According to HISS+SOC, a freestanding sheet of SiTe (Cmc21) (1 layer) has a calculated band gap of 1.4 eV. In the lab, bulk SiTe (amorphous) shows an optical gap of 1.24 eV (mobility edge to mobility edge transition, pump-probe reflectivity). At the HSEsol+SOC level, the (101) surface of HgS (P42/mnm) (14.4 Å film) shows an ionization potential of 6.5 eV. As measured, HgS (phase not stated) has an ionisation energy of 5.9 eV (photoelectric threshold). According to TM, Mg on the vanadium site in α-O5V2 (Pmmn) (1 in 8) (remark: doubtful: it includes the strain energy of another functional's geometry) has a substitution energy of 5.6 eV. According to vdW-DF-cx, a (11-20) slab of Hf2N4VZr (R3m) (6.3 Å film) has a density of states within about 0.2 eV of the Fermi level of 0.438 states/eV per atom.